Calculated properties

crystal  space group  experiment  method  formation energy from the elements [eV per atom]
Mn₅Ba₄Rb₂TeO₁₈  P-3m1  -  r2SCAN+U  -2.2
OsRu₃La₂  R-3m  -  r2SCAN meta-GGA  -0.1
Ga₄Nd₃LaO₁₂  Pm  -  r2SCAN meta-GGA  -2.9
ordered Sr₀.₅Ca₀.₅O₂  C2  -  r2SCAN meta-GGA  -2.1
Al₄CuLi₂Si₂  I4/mmm  -  r2SCAN meta-GGA  -0.2
Ni₄Co₈Hf₃  Fm-3m  -  r2SCAN meta-GGA  -0.2
FeSi₂₂O₄₈P  P1  -  r2SCAN meta-GGA  -2.9
Mg₂P₂Se₆  R-3  -  HSEsol  -0.7
Be₅CN₂  I-4m2  -  r2SCAN meta-GGA  -0.8
RhCu₁₅B₁₆Se₁₆S₁₆  P1  -  r2SCANh  -0.3
Li8Ge2TeSe7  Pmn21  -  r2SCAN+rVV10  -1.0
InScO₃  R-3  -  r2SCAN meta-GGA  -2.8
AuSbTe  P3m1  -  r2SCAN meta-GGA  -0.1
Al₂Ni₃Li₂  I4/mmm  -  r2SCAN meta-GGA  -0.4
GaKPo₂  I4/mcm  -  HSE06 hybrid DFT  -0.7
Ag₂SrSiSe₄  I222  -  r2SCAN+rVV10  -0.9
Nb₆Zr₁₃Hf₈N₂₇  Fm-3m  -  r2SCAN meta-GGA  -1.8
BeZnSiO₄  R3c  -  r2SCAN meta-GGA  -2.5
MoNb₂K₂O₆  Amm2  -  r2SCAN meta-GGA  -2.4
BiNa₇S₂  I4₁md  -  r2SCAN+rVV10  -0.9
Hf₂₀CsC₁₆Sb₈  P-3m1  -  r2SCAN+rVV10  -1.0
PtZrSi  Pnma  -  r2SCAN meta-GGA  -1.2
SmAg7Mn7ScF48  P1  -  r2SCAN meta-GGA  -2.4
Ta₂BiAg₃Cs₆Te₁₂  C2/c  -  r2SCAN+rVV10  -0.7
NiTe  R3m  NiTe (P63/mmc): formation enthalpy -39 kJ/mol (298 K)  r2SCAN meta-GGA  -0.2
Mg2S2Br3  P-1  -  r2SCAN meta-GGA  -1.3
Pd6AuAl  P4/mmm  -  r2SCAN meta-GGA  -0.4
NaLaMgWO6  P21  -  r2SCAN+U  -2.9
Hg₃CuBr₇  R-3  -  r2SCAN+rVV10  -0.5
La2Ti2Si2O11  C2/m  -  r2SCAN meta-GGA  -3.4
La₄RbAs₂Te₃  P6₃/mmc  -  r2SCAN meta-GGA  -1.8
Na2Zr3O2N2  P-3m1  -  r2SCAN+rVV10  -2.1